With rev-vdW-DF2//r²SCAN+rVV10, we obtain for the reaction GeH2(g) + H* → GeH3* (insertion in a surface bond) at a surface Si atom at a step's edge on H-terminated Si(001)-(2×1) with nonrebonded SB steps (surface supercell of 4.73 nm²) (remark: not checked against measurements) a reactant adsorption energy (negative if bound) of -0.86 eV and an E_rxn (product vs. separated reactants) of -1.82 eV.